DFT results

r2SCAN+rVV10 gives the reaction CH3* + H* → CH4(g) (recombinative desorption) at two neighbouring rebonded atoms at a step's foot (Si-CH3 and Ge-H) on otherwise uncovered (2×1) Si(001) with SB steps in the rebonded configuration (A = 4.73 nm² per surface cell) (remark: not checked against measurements; other bonds change too; the steps were kept buckled, though a level form with spins is lower in some methods) a reaction energy to the separated products of 1.53 eV, a reaction energy, final state = products on the surface before desorption of 1.37 eV and an energy required to desorb the gaseous product of 0.16 eV.
r2SCAN meta-GGA predicts that a Zr dopant on a Ga site in CuAu-type InGaAs2 (ordered model with indium and gallium on alternate (001) planes (actual alloy mostly disordered), defect charge +1) (remark: such values missed their lab check, which had only other elements; one k-point can split like atoms by about 0.3 eV) has an In 3d core-electron binding energy shift ΔCEBE referenced to defect-free bulk (initial-state model, mean of 8 atoms at a distance of 4.2 Å from the defect centre) of 0.28 eV and a Ga 2p core-electron binding energy shift ΔCEBE referenced to defect-free bulk (initial-state model, mean of 3 atoms at a distance of 4.2 Å from the defect centre) of 0.23 eV.
r2SCAN meta-GGA gives vacancy-assisted Sn migration in ruthenium aluminide (Pm-3m) (Ru-site species + V_Ru pair, chemical-potential range cut off by elemental precipitation or spontaneous vacancies, stability against other compounds not imposed) (remark: this method missed its lab check; may not be converged with the cell's size; an upper bound; diffusion in real samples may be far faster) an E_a for diffusion, equilibrium c_v, Ru-rich of 3.96 eV and an E_a for diffusion, equilibrium c_v, Al-rich of 2.54 eV.
r2SCAN meta-GGA predicts that an O atom (bonded to 1 In, 1 Ga and 2 Zn; 2.86 Å from the defect) at an O vacancy (charge 0; the missing O was bonded to 2 In, 1 Ga and 1 Zn; nearest metals Ga at 1.8 Å, In at 2.1 Å, In at 2.1 Å, Zn at 2.5 Å and Ga at 3.5 Å) in amorphous multicomponent oxide with In, Ga and Zn cations in a mole ratio of 5:1:3 (remark: not checked against measurements; a learned potential made the glass; with the core hole its sign may differ) has an initial-state O 1s core-level binding energy shift relative to the O average in the defect-free film of 0.39 eV and an initial-state contribution to the O 1s binding energy shift, referenced to the same atom with no defect present of -0.05 eV.
r2SCAN meta-GGA predicts that a C–Cl defect pair (C_O–Cl_O) in beta-gallium oxide (C2/m) (+1 charge state, on the oxygen site with 3 gallium neighbors between 1.84 and 1.94 Å) (remark: such values missed their lab check, which had only other elements) has an initial-state chemical shift of the gallium 2p binding energy for one atom 1.4 Å from the centre of the defect, referenced to the perfect lattice of 0.50 eV, an initial-state chemical shift of the gallium 2p binding energy for one atom 2.3 Å from the centre of the defect, referenced to the perfect lattice of 0.08 eV, an initial-state chemical shift of the gallium 2p binding energy for one atom 2.6 Å from the centre of the defect, referenced to the perfect lattice of 0.60 eV, an initial-state chemical shift of the gallium 2p binding energy for one atom 3.0 Å from the centre of the defect, referenced to the perfect lattice of 1.12 eV, an initial-state chemical shift of the gallium 2p binding energy for one atom 3.2 Å from the centre of the defect, referenced to the perfect lattice of 0.03 eV and an initial-state chemical shift of the gallium 2p binding energy for one atom 3.4 Å from the centre of the defect, referenced to the perfect lattice of 0.76 eV.
r2SCAN+rVV10 predicts that the band of the scissor of SiH2 bonded to two Si (2 modes per cell) at the reacting site before the step H* + H* → H2(g) (with one atom from each of two neighbouring top atoms that aren't dimerised (SiH-H and SiH-H); each site atom also has an outer H) on hydrogen-terminated Si(001) 2×1 surface (in-plane cell area of 2.4 nm²) has an intensity-weighted band center in the harmonic approximation of 912 cm-1 and a harmonic wavenumber ν̃ of the deuterated analogue (D instead of H) of 658 cm-1.
r2SCAN ΔSCF on r2SCAN+rVV10 geometries gives a surface Si atom (bonded to 4 Ni and Si, and to C of the adsorbate; 0.2 Å above the adsorbate-free surface's top heavy atom) beside reacted AlHMe2 (split into CH4Al (on Ni and Si) and CH3 (on Si)) on bare NiSi(010), in the setting Pnma, whose b is the shortest axis (coverage 0.89 per nm²) (remark: its lab check passed, but had no case like this; the thin slab distorts; the surface is metastable, as it has a lower form; other products may be lower) a Si 2p3/2 binding energy (referenced to the Fermi level, calibrated to one measured line) of 99.41 eV, a Si 2p3/2 core-level shift with respect to the substrate line of -0.15 eV, a Si 2p3/2 core-level shift excluding final-state screening, relative to the same line of the substrate of -0.29 eV and a ΔBE_final(Si 2p3/2) vs. substrate peak of 0.14 eV.
HISS + transition-state theory with a kT/h prefactor predicts that a Si dangling bond bonded to two C atoms and one N atom near the interface between nitrided SiO₂ and 4H-SiC(112̄0) (0.6 Å into the 4H-SiC from interface 2, total charge -1, reaction: Si-H → bare Si + H in a nearby bond) (remark: one path at one site in one model; the bonds that change differ from those named; the same calculation in HSE06 missed its lab check) has a log10 of the reverse-reaction rate per second with zero-point vibrational energy correction, 125 °C of 10.0 and a log10 of the reverse-reaction rate per second with zero-point vibrational energy correction, 400 °C of 11.4.
transition-state theory on r2SCAN+rVV10 predicts that the reaction O-H* + MoO2Cl2 → O-MoO2Cl* + HCl at a full inhibitor layer of butylphosphonic acid (bound by BuPO3H2 + OH* → PC4H10O3* + H2O; 3.4 per nm²), less one molecule per cell, on amorphous MoO3 slab with a surface OH density of 4.1 per nm², modeling the native oxide on molybdenum (lateral cell area 1.46 nm², under 10 Pa of gas) (remark: not checked against measurements; from a constrained structure, not a true saddle; one patch of a glass that a learned potential made; the products lie above the transition state; the reference layer relaxed to a lower form; with estimated vibrations) has an Arrhenius E_a of the reaction from the adsorbed state at 400 °C of 0.48 eV, a log10 of the pre-exponential factor for the reaction from the adsorbed state in s⁻¹ at 400 °C of 13.2, a log10 of the rate constant from the adsorbed state in s⁻¹ at 400 °C of 9.6 and a base-10 logarithm of the reactive sticking coefficient, 400 °C of -3.6.
r2SCAN + T-matrix and Boltzmann transport gives a Cr dopant on a Ga site in gallium nitride (RTA at 300 K, q = +1, S = 2/2, n_def = 1×10²⁰ cm⁻³, without phonon–carrier scattering) (remark: this method missed its lab check on dopants that give free carriers; the defect's scattering is probably a little low; leaves out scattering by the defect's spin or reorientation; the change in the bonds probably reaches beyond the atoms calculated) a phonon frequency at 50% thermal conductivity accumulation of 2.7 THz and a mean free path below which phonons carry 50% of the heat of 570 nm.
optB88-vdW//rev-vdW-DF2 gives the Si-precovered (15.4 adatoms/nm²) mixed Co/Si termination of CoSi(100) with one Cl adatom added (in-plane cell area 1.17 nm²) (remark: the same calculation in rev-vdW-DF2 missed its lab check on clean surfaces; the surface itself rearranges; the layer rearranges into a higher form than its reference, and a lower one may exist) an adsorption energy E_ads (negative = bound) of -3.68 eV and a weakening of adsorption relative to the clean surface (positive if weaker) of -0.27 eV.
HSE06-D3(BJ)//r2SCAN+rVV10 predicts that the reaction N-H* + Hf(MeCp)2Me2 → N-Hf(MeCp)2Me* + CH4 (with that N pulled off the surface in the product's settled form, so that the unit has no bond to the surface; Hf(MeCp)2Me2 = dimethylbis(methylcyclopentadienyl)hafnium) on AlN(0001) with 0.75 ML NH2 + 0.25 ML NH3 on the surface Al atoms (A = 1.00 nm² per cell) (remark: not checked against measurements; a product has no bond to the surface, and might desorb; the polar slab has an unscreened field) has a reaction energy from the separated reactants to the adsorbed products of -0.25 eV, a ΔE_r for non-interacting reactants going to non-interacting products of -0.02 eV, a ΔE_rxn (separated reactants → separated products, surface annealed) of -0.04 eV and an energy of desorption of the volatile product of 0.24 eV.